DFT results

[DFT-PBEsol] Ag in Fm3̄m, B interstitial at the 1/2⟨110⟩ edge dislocation, Burgers vector 1/2⟨110⟩, line along ⟨112⟩, glide plane (111), one defect per 9.9 Å of line: distance from B to its nearest atom (at the core) = 2.14 Å, Löwdin charge of B (at the core) = -1.26 e, distance of its best site from the core's centre = 6.6 Å, excess Voronoi volume of its best site in the clean core = 4.2 %